First-principles data

- (-111)-oriented monoclinic ZrO2 after surface hydroxylation (4.5 × 10¹⁴ OH/cm² in bridging sites), N atom (in C9H24N3Zr; bonded to 2 C and Zr, and to Zr of the surface; one of 2 alike) of the adsorbed product of the step O-H* + Zr(NEtMe)4 → O-Zr(NEtMe)3* + HNEtMe, θ = 0.75 nm⁻²: r2SCAN on r2SCAN+rVV10 geometries (remark: the product may have lower forms) net Bader charge of the nitrogen atom in the ground state -1.31 e, Bader charge of N with the core hole (hole charge included) -1.21 e, adsorbate Bader electron gain in the core-hole state (overstates charge transfer) 0.22, initial-state N 1s CLS range over like atoms (max − min) 0.11 eV
- beta-Si3N4, (P_Si–O_i) defect complex, in the q = -1 charge state: r2SCAN mean QTAIM charge q(N) of 3 atoms 1.7 Å from the centre of the defect -2.23 e, Bader charge of one N atom 2.8 Å from the defect center -2.30 e, mean QTAIM charge q(Si) of 4 atoms 2.8 Å from the centre of the defect 3.08 e, Bader charge of one N atom 3.1 Å from the defect center -2.21 e, mean QTAIM charge q(Si) of 2 atoms 3.1 Å from the centre of the defect 3.08 e, mean QTAIM charge q(Si) of 2 atoms 3.6 Å from the centre of the defect 3.08 e
- bare, unpassivated (001) surface of the C54 polymorph of TiSi2, N atom (in C12H29N3Ta; bonded to 2 C and Ta) of reacted Ta(NtBu)(NEt2)3 (split into C12H29N3Ta (on Si and Ti) and C4H10N (on Si and Ti)), θ = 0.64 nm⁻²: r2SCAN on r2SCAN+rVV10 geometries (remark: the thin slab distorts; the surface is metastable, as it has a lower form; other products may be lower) net Bader charge of the nitrogen atom in the ground state -1.22 e, Bader charge of N with the core hole (hole charge included) -1.17 e, adsorbate Bader electron gain in the core-hole state (overstates charge transfer) 0.68
- dehydrated a-SiO2 surface carrying free OH groups (1.4 per nm²) alongside strained, exposed Si atoms, N atom (bonded to H and 2 C, and to Si of the surface) of intact adsorbed HNMe2, θ = 0.69 nm⁻²: r2SCAN on r2SCAN+rVV10 geometries (remark: one small patch, and a learned potential made the glass; the surface is metastable, as it has a lower form) net Bader charge of the nitrogen atom in the ground state -1.33 e, Bader charge of N with the core hole (hole charge included) -1.26 e, adsorbate Bader electron gain in the core-hole state (overstates charge transfer) 0.15
- Ge, (N_Ge–Si_Ge) defect complex, at the measured lattice, charge -1, atom: N with 1 Si at 1.77 Å and 2 Ge at 1.97 to 1.98 Å, part of the defect: r2SCAN net Bader charge on N in the ground state -1.70 e
- TiN(001)/ZrO2(010)/TiN(001) heterostructure with ZrO2 in the monoclinic phase, N atom (bonded to 6 Ti at 2.09 to 2.15 Å; 4.2 Å into the electrode from the electrode's outer plane) in a stack: r2SCAN (remark: one small model of the interface; the stack has a lower, rebuilt form; the stack's own moments are left out) ground-state net Bader charge on the nitrogen atom -1.83 e
- hexagonal BN, (O_N–V_B) defect complex, at the experimental lattice parameters, charge state -2: r2SCAN mean QTAIM charge q(N) of 2 atoms 4.4 Å from the centre of the defect -2.20 e
- GaN(10-10) with one NH2 adsorbed at each top-layer Ga site and one H at each top-layer N site, surface N atom (bonded to 2 H and Ga, and to Mo of the adsorbate; 0.2 Å above the adsorbate-free surface's top heavy atom) beside the adsorbed product of the step N-H* + MoO2Cl2 → N-MoO2Cl* + HCl, θ = 1.01 nm⁻²: r2SCAN on r2SCAN+rVV10 geometries (remark: the product may have lower forms) net Bader charge of the nitrogen atom in the ground state -1.36 e, Bader charge of N with the core hole (hole charge included) -1.29 e
- clean AlN(10-10) slab, surface N atom (bonded to 3 Al, and to Al of the adsorbate; level with the adsorbate-free surface's top heavy atom) beside intact adsorbed AlMe3, θ = 1.08 nm⁻²: r2SCAN on r2SCAN+rVV10 geometries (remark: at best metastable, as a reacted form is lower) net Bader charge of the nitrogen atom in the ground state -2.42 e, Bader charge of N with the core hole (hole charge included) -1.78 e
- TiN(111), with a full layer of O in the places of the next N, surface N atom (bonded to 6 Ti; 2.2 Å below the surface's top heavy atom; one of 12 alike): r2SCAN on r2SCAN+rVV10 geometries (remark: an idealized termination) net Bader charge of the nitrogen atom in the ground state -1.77 e, Bader charge of N with the core hole (hole charge included) -1.49 e
- gaseous nitrosyl fluoride (FNO), N atom (bonded to O and F), isolated molecular species: r2SCAN on r2SCAN+rVV10 geometries net Bader charge of the nitrogen atom in the ground state 0.92 e, Bader charge of N with the core hole (hole charge included) 0.46 e
- Ru(0001) with a quarter monolayer of atomic oxygen adsorbed at hcp hollows in a (2×2) arrangement, N atom (in C6H18N3Sn; bonded to 2 C and Sn; N-C 1.45 Å, N-Sn 2.06 Å) of reacted Sn(NMe2)4 (split into C6H18N3Sn (on Ru) and C2H6N (on Ru)), θ = 0.99 nm⁻²: r2SCAN on r2SCAN+rVV10 geometries (remark: other products may be lower) net Bader charge of the nitrogen atom in the ground state -1.29 e, Bader charge of N with the core hole (hole charge included) -1.18 e, adsorbate Bader electron gain in the core-hole state (overstates charge transfer) 0.77
- RuAl (space group Pm-3m, cubic), N bound to the Al vacancy, N with 1 Al and 4 Ru neighbors, one Ru leaving its site to form the antisite Ru_Al: r2SCAN net Bader charge of nitrogen -1.31 e, nitrogen atomic volume V from Bader partitioning 9.4 Å^3
- clean, distorted cubic TaN(100) surface, surface N atom (bonded to 5 Ta, and to Al of the adsorbate; 0.5 Å below the adsorbate-free surface's top heavy atom) beside intact adsorbed AlMe3, θ = 0.65 nm⁻²: r2SCAN on r2SCAN+rVV10 geometries (remark: the thin slab distorts; the surface is metastable, as it has a lower form) net Bader charge of the nitrogen atom in the ground state -1.98 e, Bader charge of N with the core hole (hole charge included) -1.59 e
- hydroxylated m-HfO2(-111) with terminal and bridging OH coverages of 2.3 and 2.3 nm⁻², N atom (in C6H18HfN3O3; bonded to 2 C and Hf, and to Hf of the surface; one of 2 alike) of the adsorbed product of the step O-Hf(NMe2)3* + O3 → O-Hf(NMe2)2(NMeCH2-OOOH)* (earlier: Hf(NMe2)4 binds at O-H and loses NMe2 as HNMe2), θ = 0.76 nm⁻²: r2SCAN on r2SCAN+rVV10 geometries (remark: the product may have lower forms) net Bader charge of the nitrogen atom in the ground state -1.31 e, Bader charge of N with the core hole (hole charge included) -1.22 e, adsorbate Bader electron gain in the core-hole state (overstates charge transfer) 0.22, initial-state N 1s CLS range over like atoms (max − min) 0.11 eV